First-principles data

formula & symmetry & functional & remark & excess enthalpy over a mechanical mixture of Pm-3m TiRh3 and Pm-3m TiZn3 [meV per atom] \\
\hline
tetragonal intermetallic TiZnRh2 & P4/mmm, no. 123 & LAK & doubtful: it includes the strain energy of another functional's geometry & -298.1 \\